| Formula | Symmetry | Theory | net spin moment [Bohr magnetons per atom] |
|---|---|---|---|
| LuAlB2O6 | C2/c | PBE0 | 0.00 |